Formula; Symmetry; Method; Polycrystalline shear modulus in the Voigt-Reuss-Hill approximation [GPa]; E_VRH [GPa]; ν_VRH; Longitudinal wave velocity of the polycrystalline aggregate [km/s]; v_t (polycrystal) [km/s]; θ_D from elastic constants [K]
Pb3SrO4; Cmmm; HSE; 44.90; 116.6; 0.298; 4.137; 2.217; 283.6